Calculated properties

r2SCAN ΔSCF on r2SCAN+rVV10 geometries gives a surface Ta atom (bonded to 5 N, and to N of the adsorbate; 0.6 Å below the adsorbate-free surface's top heavy atom) beside intact adsorbed SiMe3(NHSiMe3) on distorted cubic TaN(100) without adsorbates (adsorption density 0.65 nm⁻²) (remark: its lab check passed, but had no case like this; the thin slab distorts; the surface is metastable, as it has a lower form; the slab is probably too thin, so it may be 0.4 eV off; at best metastable, as a reacted form is lower) a ΔE$_B$(Ta 4f7/2) relative to the substrate line of 0.02 eV, an initial-state contribution to the substrate-referenced tantalum 4f7/2 binding-energy shift of -0.03 eV and a core-hole screening contribution to the Ta 4f7/2 BE shift relative to the substrate signal of 0.05 eV.